DFT results

## low-density amorphous InGaZnO4 (5.24 g/cm³), O atom (bonded to 1 In and 2 Zn; 3.96 Å from the defect) at interstitial H (charge -1; as a hydroxyl; nearest metals Zn at 2.4 Å, Zn at 2.5 Å, Zn at 2.6 Å, In at 3.1 Å and Ga at 3.3 Å)
r2SCAN meta-GGA results
remark: such values missed their lab check; a learned potential made the glass; metals trap two of the electrons, and in HSE06 such forms are almost never as stable as charge +1; includes a lasting rearrangement of the glass
¹⁷O quadrupole coupling constant (C_Q): 4.93 MHz
η (EFG): 0.22